{"formula": "Fe11O12", "sg": "P-1", "xc": "r2SCAN+U", "net magnetization per magnetic atom after relaxation of the spin directions [μB]": 0.00}
{"formula": "silver titanium sulfide (Ag₅TiS₄)", "sg": "P1̄", "xc": "r2SCAN+rVV10", "V/N [Å^3/atom]": 20}
{"formula": "intermetallic Cr₂CoGa₂", "sg": "I4/mmm", "xc": "BEEF-vdW", "V/N [Å^3/atom]": 13}
{"formula": "magnesium hafnium fluoride (MgHfF₆)", "sg": "Fm3̄m", "xc": "r2SCAN meta-GGA", "magnetization M [μB/atom]": 0.0}
{"formula": "Ti3MoAl2", "sg": "Cmmm", "xc": "r2SCAN meta-GGA", "elastic shear modulus [GPa]": 68.9, "tensile modulus [GPa]": 178}
{"formula": "vanadium palladium antimonide (V₃PdSb₃)", "sg": "Ama2", "xc": "r2SCAN+rVV10", "V/N [Å^3/atom]": 19}
{"formula": "iridium molybdenum telluride (IrMo₃Te₅)", "sg": "P1̄", "case": "treated as non-magnetic", "xc": "r2SCAN+rVV10", "V/N [Å^3/atom]": 28}
{"formula": "CaFeCuAs2", "sg": "P3m1", "xc": "r2SCAN meta-GGA", "heat of formation [eV/atom]": -0.6}
{"formula": "Ca2Ru2O7", "sg": "Ima2", "xc": "r2SCAN meta-GGA", "calculated density [g/cm^3]": 4.91, "cohesive energy Ec [eV/atom]": 5.31}
{"formula": "barium tungsten sulfide (Ba₂WS₅)", "sg": "Cmcm", "xc": "r2SCAN meta-GGA", "calculated density [g/cm^3]": 4.67, "decomposition energy (negative if stable) [meV atom⁻¹]": 34, "cohesive energy Ec [eV/atom]": 4.89}
{"formula": "yttrium nickel niobium oxide (YNiNbO₅)", "sg": "C2/m", "xc": "r2SCAN+U", "max. atomic moment [μB]": 1.66, "μ_0M_s [T]": 0.00, "E(lowest non-FM order) − E(FM) [meV per magnetic atom]": -69.4}
{"formula": "YPSe₃", "sg": "P1̄", "xc": "r2SCAN+rVV10", "calculated density [g/cm^3]": 4.81, "decomposition energy (negative if stable) [meV atom⁻¹]": 52, "cohesive energy Ec [eV/atom]": 4.30}